First-principles data

compound; symmetry; system; functional; remark; result; measured
ordered Cs₀.₅K₀.₅Mg₀.₅Cd₀.₅Sb; Pmm2; -; PBEsol+D3(BJ); -; volume per atom 31 Å^3/atom; -
Ti-Rh-Co compound Ti₂RhCo₅; I4/mmm; substitutional Al impurity at the Co site (next to 8 Co and 4 Ti), 1 in every 20 substituted; r2SCAN meta-GGA; doubtful: it includes the strain energy of another functional's geometry; substitutional energy -3.5 eV; -
Au-Cu compound Au₂Cu₃; R-3m; (0001) surface plane, d_slab = 3.6 Å; PET-MAD-S 1.6 (machine-learned potential); -; surface formation energy 1.4 J/m2; Cu0.6Au0.4 (alloy): mean surface energy = 0.93 J/m² (1123 K)
AgNCO; P21/m; Ge substituting for Ag, 1 in 8; DD-r2SCANH; -; "theoretical energy separation between the highest filled and lowest empty states 2.308 eV; net spin magnetization integrated over the cell 1 μ_B; maximum site-projected spin moment 0.152 μ_B"; -